Computed values

alpha-Al$_{2}$O$_{3}$, H$_{i}$–V$_{O}$ pair, charge -1, atom: Al with 1 H at 1.53 Å and 5 O at 1.87 to 2.01 Å, 1.5 Å from the defect | r2SCAN ΔSCF (remark: such values missed their lab check, which had only other elements) | E$_{B}$(Al 2p) − E$_{B}$(Al 2p, perfect crystal) -1.21 eV | Al 2p BE shift due to initial-state effects, relative to the perfect lattice -0.92 eV | final-state relaxation contribution to the Al 2p BE shift from the perfect-lattice value -0.29 eV
amorphous Al2O3 on amorphous InGaZnO4, Al atom (bonded to 5 O at 1.75 to 2.15 Å and 1 Cl at 2.26 Å; bonded to the added Cl; 2.9 Å into the amorphous Al2O3 from the interface) at an O vacancy with added Cl (charge +1; 5.2 Å into the amorphous Al2O3 from the interface) in a stack | r2SCAN ΔSCF on HSE06 geometries (remark: atoms' shifts narrowly missed their lab check; one small model of the interface; the frozen core made Al's shifts 12% off in test molecules) | change in the same atom's Al 2p binding energy on introducing the defect 0.65 eV
Al$_{2}$O$_{3}$ on In$_{0.5}$Ga$_{0.5}$As(001) with As termination, Al atom (bonded to 4 O at 1.82 to 2.01 Å and 1 As at 2.50 Å; 1.3 Å into the amorphous Al2O3 from the interface) in a stack | PBEsol ΔSCF on HSE06 geometries (remark: atoms' shifts narrowly missed their lab check; one small model of the interface; the alloy is an ordered stand-in; the frozen core made Al's shifts 12% off in test molecules) | ΔE$_{B}$(Al 2p) referenced to the average line position inside the a-Al$_{2}$O$_{3}$ layer -0.65 eV | Al 2p binding-energy shift in the initial-state approximation, referenced to the mean line inside the amorphous Al$_{2}$O$_{3}$ layer 0.24 eV | screening contribution to the Al 2p binding energy shift relative to the average in the amorphous Al$_{2}$O$_{3}$ interior -0.89 eV
amorphous Al2O3 on monolayer WSe2, Al atom (bonded to 4 O at 1.74 to 1.82 Å; 2.2 Å into the amorphous Al2O3 from the interface) in a stack | PBEsol ΔSCF on HSE06+D3(BJ) geometries (remark: atoms' shifts narrowly missed their lab check; one small model of the interface; the frozen core made Al's shifts 12% off in test molecules) | ΔE$_{B}$(Al 2p) referenced to the average line position inside the a-Al$_{2}$O$_{3}$ layer -0.08 eV | Al 2p binding-energy shift in the initial-state approximation, referenced to the mean line inside the amorphous Al$_{2}$O$_{3}$ layer -0.09 eV | screening contribution to the Al 2p binding energy shift relative to the average in the amorphous Al$_{2}$O$_{3}$ interior 0.01 eV